free-standing Hf0.5Zr0.5O2 slab (parent phase: polar orthorhombic Pca21, orientation: (010), cation layers: 8), polar axis along c, alternating Hf and Zr planes, 2 H2O adsorbed per 27 Å² surface cell on each side; r2SCAN on r2SCAN+rVV10 geometries (remark: not checked against measurements; sensitive to the arrangement of H); magnitude of the difference between its faces' vacuum levels: 0.00 eV
LuPt2Si2 in I4/mmm, #139; r2SCAN meta-GGA (remark: not checked against measurements; the lattice has imaginary phonons at 295 K in one or more functionals); share of the Fermi surface area (open sheets): 74 %; share of the Fermi surface area (closed hole pockets): 25 %
process e⁻ + C2H5Cl → CH2Cl⁻ + CH3 (DEA, gas phase), parent molecule: chloroethane; PBE0-D3(BJ)//ωB97X-D3(BJ) (remark: not checked against measurements); thermochemical threshold energy at 0 K: 3.19 eV
amorphous In-Zn-O with In:Zn = 5:1, Zn atom (bonded to 5 O; 2.89 Å from the defect) at interstitial H (charge +1; as a hydroxyl; nearest metals In at 2.4 Å, Zn at 2.5 Å, In at 2.6 Å, Zn at 2.9 Å and In at 3.2 Å); r2SCAN meta-GGA (remark: not checked against measurements; a learned potential made the glass; without the cell's charged background, about 0.2 eV higher per unit of positive charge; with the core hole its sign may differ); initial-state Zn 1s binding-energy shift (relative to its element's mean in the defect-free film): -0.41 eV; initial-state Zn 1s binding-energy shift (relative to the same atom without the defect): 0.07 eV
N2(ads) → 2 N(ads) on mixed-terminated (Al/Ir) IrAl(110); harmonic transition-state theory on r2SCAN+rVV10//rev-vdW-DF2 (remark: the same calculation in rev-vdW-DF2 missed its lab check on barriers; a much lower path may exist); log10 of the forward rate constant in s⁻¹ (200 °C): -20.0; log10 of the forward rate constant in s⁻¹ (300 °C): -14.5; log10 of the forward rate constant in s⁻¹ (400 °C): -10.6; log10 of the backward rate constant in s⁻¹ (300 °C, per site at unit coverages): -8.5; log10 of the reaction probability per collision from the gas (300 °C): -24.2
surface reaction CCHCHCC_ads → CCHCHC_ads + C_ads over Ru(0001); optB88-vdW//rev-vdW-DF2 (remark: the same calculation in rev-vdW-DF2 missed its lab check); activation barrier from the adsorbed reactant: 1.15 eV
HfO2 film on the Si(001) substrate, O atom (bonded to 3 Hf at 2.09 to 2.12 Å; 3.2 Å from the defect's centre; 2.4 Å into the amorphous HfO2 from the interface) at a Si dangling bond (backed by three Si) with added Cl (charge 0; 0.3 Å into the amorphous HfO2 from the interface) in a stack; HSE06 ΔSCF (remark: atoms' shifts narrowly missed their lab check; one small model of the interface); core-level O 1s binding-energy shift (relative to the same atom without the defect): -0.08 eV
clean surface of InGaZnO4 in the amorphous phase, Si atom (bonded to 4 Cl, and to O of the surface) of intact adsorbed SiCl4, adsorption density 0.86 nm⁻²; PBEsol ΔSCF on r2SCAN+rVV10 geometries (remark: not checked against measurements; one small patch, and a learned potential made the glass; at best metastable, as a reacted form is lower); core-level Si 2p3/2 binding-energy shift (relative to Si bonded to 4 Cl in gaseous SiCl4): -1.00 eV
amorphous In-Ga-Zn oxide (In:Ga:Zn = 2:2:1), O atom (of a hydroxyl; neighbours Ga at 1.92 Å (which has 5 O), Zn at 2.00 Å (4 O); H at 0.995 Å; 1.0 Å from the defect) at interstitial H (charge +1; as a hydroxyl; nearest metals Ga at 2.3 Å, Zn at 2.5 Å, Zn at 2.9 Å, In at 3.0 Å and In at 3.1 Å); r2SCAN ΔSCF (remark: a learned potential made the glass; without the cell's charged background, about 0.2 eV higher per unit of positive charge); core-level O 1s binding-energy shift (relative to its element's mean in the defect-free film): 1.47 eV
layered hexagonal GaN (layers constrained to be planar) with 50% of the cations replaced by Sc atoms that fill adjacent basal planes one after another, fully relaxed Ga24Sc24N48 supercell; DFT-LDA (remark: the same calculation in HSE06 missed its lab check); calculated band gap (counting any defect levels): 2.24 eV
gaseous PdO2, name: palladium dioxide; ωB97M-V//ωB97X-D3(BJ) (remark: not checked against measurements; a ground state's spin is unsure; spin-contaminated; not a one-electron transition, so may not be a spectrum's first strong band); vertical electron affinity: 2.98 eV
indium phosphide (InP) in F-43m, #216, constant hydrostatic P = −2 GPa, tension ∥ [111], other σij relaxed, σ and ε referenced to the state under P alone; r2SCAN meta-GGA; true tensile stress (at 15% tensile strain): 10.1 GPa; true tensile stress (at 16.2% tensile strain): 9.93 GPa; true tensile stress (at 17.5% tensile strain): 9.48 GPa
Zr-substituted perovskite SrTiO3 (1 Zr on Ti sites per 4 formula units), P1 phase under (111) epitaxial strain of +2%, referred to pseudocubic axes a ≤ b ≤ c; PBEsol on r2SCAN+rVV10 geometries (remark: this method missed its lab check; for one orientation of the dopants); optical permittivity along a: 5.48; optical permittivity along b: 5.52; optical permittivity along c: 5.40
the reaction CH3Cl* → CH3* + Cl* on Si-terminated TiSi(210) (axes b < c < a); rev-vdW-DF2; C-Cl distance in the transition state (breaking bond): 2.46 Å; magnitude of the transition state's imaginary frequency (rigid slab): 333 cm-1; net Bader charge on the adsorbate in the transition state: -0.43 e; zero-point correction to the forward barrier: -0.10 eV
cubic boron phosphide, point defect N_i, q = +1; DFT (PBEsol) (remark: from a small supercell, whose images affect the defect strongly); on-site force constant of N (softest direction): 4.1 eV/Å²; on-site force constant of N (intermediate direction): 33.6 eV/Å²; on-site force constant of N (stiffest direction): 45.7 eV/Å²
TiC in Fm-3m, dissolved Mn, rich limits set by the pure elements or spontaneous vacancies, ignoring other compounds; PBEsol on r2SCAN geometries (remark: the same calculation in r2SCAN missed its lab check; this route is in doubt); equilibrium activation energy of diffusion by C vacancies, from its most stable site (Ti-rich): 4.29 eV; equilibrium activation energy of diffusion by C vacancies, from its most stable site (C-rich): 6.30 eV
amorphous In-Ga-O with In:Ga = 1:1, O atom (bonded to 1 In and 2 Ga; 2.76 Å from the defect) at interstitial H (charge +1; as a hydroxyl; nearest metals Ga at 2.4 Å, In at 2.6 Å, In at 2.6 Å, In at 2.9 Å and In at 3.2 Å); LAK on r2SCAN geometries (remark: such values missed their lab check; a learned potential made the glass); quadrupole coupling C_Q of ¹⁷O: 5.12 MHz
CH3NCH(ads) → CH2NCH(ads) + H(ads) on Si-terminated IrSi(011) (axes b < a < c); rev-vdW-DF2 (remark: not checked against measurements); reaction energy (each species adsorbed separately): 0.73 eV
Pca2_1 HfO2:(Gd,Si) with 6.25% Gd and 3.12% Si on the cation sublattice and 1.56% charge-compensating V_O on the O sublattice, fully relaxed, single Hf29Gd2SiO63 SQS; r2SCAN+rVV10; effective coordination number of Gd: 6.7; mean bond length of Gd: 2.288 Å; effective coordination number of Hf: 6.6; mean bond length of Hf: 2.125 Å; effective coordination number of Si: 4.0; mean bond length of Si: 1.678 Å
gas-phase dissociative electron attachment e⁻ + MoCl4(OMe) → MoCl3(OMe)⁻ + Cl; ωB97M-V//ωB97X-D3(BJ) (remark: not checked against measurements; far from the other functionals); thermochemical threshold energy at 0 K: -0.25 eV
rhodium thermal ALD on Rh(111), metal precursor dicarbonyl(cyclopentadienyl)rhodium(I), co-reactant N2O, doses: 10 Pa for 2 s then 100 Pa for 10 s, with 5 s purges; a mean-field microkinetic model on r2SCAN+rVV10//rev-vdW-DF2 (worse than guessing on published processes) (remark: this model missed its lab check; the model has no sink for the precursor's carbon, so any that stays limits growth; no sign that the precursor is stable; the slab's lower magnetic state isn't used); highest temperature of the ALD window (scanned from 50 to 400 °C): 400 °C
Al(CH3)ClF(a) → AlClF(a) + CH3(a), RhAl(110), Al/Rh termination; RPBE//rev-vdW-DF2 (remark: this method puts whole depositions too far uphill); reaction energy (each species adsorbed separately): 0.14 eV
clean (001) surface of monoclinic HfO2, ordered monolayer of the carboxylic acid C5H10O2 (R-COOH → RCOO* + H*, R = butyl, H* on a surface anion), coverage 3.79 molecules nm⁻², 1 per surface cell; optB88-vdW on rev-vdW-DF2 geometries (remark: this kind of calculation missed its lab check; such changes were mostly too negative; includes a rearrangement of the surface); change in work function on coating (the step in the vacuum level, with no band bending): -1.83 eV
OH-terminated 4H-SiC(0001) (one OH per surface Si atom), reacted Hf(NMe2)4 (turned into C8H25HfN4 (with H from the slab, on O)), adsorption density 1.02 nm⁻²; r2SCAN on r2SCAN+rVV10 geometries (remark: an idealized termination; other products may be lower); shift of the vacuum level by the adsorbate (relative to the adsorbate-free surface): -0.68 eV
isolated neutral W–Pb atom pair, lowest-energy state found, separate α and β spatial orbitals; scalar-relativistic r2SCAN; net number of unpaired spins (1 Å apart): 0.00; net number of unpaired spins (1.1 Å apart): 0.00; net number of unpaired spins (1.2 Å apart): 2; net number of unpaired spins (1.3 Å apart): 2; net number of unpaired spins (1.4 Å apart): 2; net number of unpaired spins (1.8 Å apart): 4
Si(CH3)2(a) → SiCH3(a) + CH3(a), θ-CuAl2(001), Al termination; rev-vdW-DF2 (remark: this method missed its lab check); activation barrier from the adsorbed reactant: 0.96 eV
zinc-blende ZnS, point defect V_S, most stable geometry for each charge state; HSE06 hybrid DFT (remark: not checked against measurements); relaxation volume (charge 0): -18.3 Å³; slope of the formation energy with tensile biaxial strain in the (001) plane (charge 0): 70 meV/%; slope of the formation energy with tensile strain under uniaxial stress along [110] (charge 0, minimum over orientations): 16 meV/%; slope of the formation energy with tensile strain under uniaxial stress along [110] (charge 0, maximum over orientations): 56 meV/%
tetragonal (P42/nmc) Hf0.25Zr0.75O2 with Sr on 3.12% of the cation sites and compensating vacancies on 1.56% of the O sites, stress-free, one quasi-random Zr24Hf7SrO63 cell; DFT-LDA (remark: not checked against measurements); shortest edge of the pseudocubic cell: 5.049 Å; middle edge of the pseudocubic cell: 5.056 Å; longest edge of the pseudocubic cell: 5.091 Å
RuAl(100) slab with one I atom substituted at the Ru site 1.3 Å below its Al-terminated surface; BEEF-vdW on rescaled rev-vdW-DF2 geometries (remark: the same calculation in rev-vdW-DF2 missed its lab check on pure metals; metastable, as the impurity lies over 1 eV lower away from the site); substitution energy (I taken from gaseous HI minus ½ H2, Ru returned to solid Ru): 4.96 eV; segregation energy (from the like site 4.3 Å deep, negative if this site is favored): 0.91 eV
[As(C2O4)(OH)] dissolved in water, trigonal pyramidal, singlet, ligand bound by 2 carboxyl O; ligand, in any protonation state: oxalate; B3LYP-D4/C-PCM with no outer waters; O-H bond length of the most positive H: 0.975 Å; zero-point energy: 105.2 kJ/mol; coordination number of As: 3
clean copper (111) surface, bis(cyclopentadienyl)cobalt adsorbed on a full inhibitor layer of acetylacetone (enol) (bound by Hacac → C5H7O2* + ½ H2; 2.7 per nm²), less one molecule per cell,, surface cell area 1.48 nm², p = 10 Pa; transition-state theory on rev-vdW-DF2//r2SCAN+rVV10 (remark: not checked against measurements; with estimated vibrations); log10 of the equilibrium fractional coverage by the intact molecule, ignoring reactions (250 °C): -3.3
w-GaN:Lu with Lu at 33.3% of cation sites, (0001) film, equibiaxial strain +1%, one SQS realization, cell contents Ga32Lu16N48; r2SCAN+rVV10; effective coordination number of Ga: 4.0; mean bond length of Ga: 1.976 Å; effective coordination number of Lu: 4.0; mean bond length of Lu: 2.177 Å; effective coordination number of N: 3.7; mean bond length of N: 2.020 Å